Simulation summary

a-InGaZnO4 cooled at a rate of 270 × 10¹² K/s, O atom (bonded to 2 In and 2 Ga; 3.18 Å from the defect) at an O vacancy (charge 0; the missing O was bonded to 2 In and 1 Ga; nearest metals Ga at 1.1 Å, In at 2.0 Å, In at 3.0 Å, Zn at 3.2 Å and In at 3.6 Å) / LAK on r2SCAN geometries (remark: such values missed their lab check; a learned potential made the glass; includes a lasting rearrangement of the glass) / electric quadrupole coupling constant C_Q of the O-17 nucleus: 3.06 MHz
α-cristobalite SiO2(101) with 4.9 single silanols per nm², band of the bend of CH bonded to two C and Hf (the 6th highest in wavenumber of 6 such; 3 modes per cell) at the reacting site after the step O-Hf(C5H5)(NMe2)2* → O-HfH(C5H5)(NMe2)* + MeN=CH2 (earlier: HfCp(NMe2)3 binds at O-H and loses NMe2 as HNMe2), 1.6 nm² cell / r2SCAN+rVV10 (remark: such values missed their lab check in r2SCAN+rVV10; the product may have lower forms) / lower end of the band's harmonic frequency range: 811 cm^-1 / upper end of the band's harmonic frequency range: 836 cm^-1